Simulation summary

- RbAlF4 (space group P4/mbm): HSE06 calculated smallest valence-to-conduction band separation at the same k-point 9.66 eV
- DyTlSe2 (space group R-3m, #166): HSE06 (remark: 4f levels left out) calculated smallest valence-to-conduction band separation at the same k-point 2.54 eV
- Ni2SiO4 (space group Fd-3m): HSE06 calculated smallest valence-to-conduction band separation at the same k-point 4.98 eV, volumetric mass density 5.34 g cm⁻³, energy relative to competing phases 17 meV per atom [measured: density = 5.346 g/cm³ (spinel, from X-ray cell)]
- Mg3MnTe4 (space group P-4m2): HSE06 calculated smallest valence-to-conduction band separation at the same k-point 3.28 eV, calculated Eg^SOC 3.08 eV